Computed values

compound; case; method; result
gamma-indium monoselenide; C atom occupying a Se lattice site, on the 3a site with 3 In neighbours at a mean 2.65 Å; DD-RSH-CAM; "minimum C–In interatomic distance in charge state 0 2.17 Å; displacement of C from the lattice site in charge state 0 0.66 Å; minimum C–In interatomic distance in charge state -1 2.16 Å; displacement of C from the lattice site in charge state -1 0.59 Å"
indium(III) antimonide; C atom occupying a Sb lattice site; HSE06; "minimum C–In interatomic distance in charge state -1 2.28 Å; displacement of C from the lattice site in charge state -1 0.01 Å"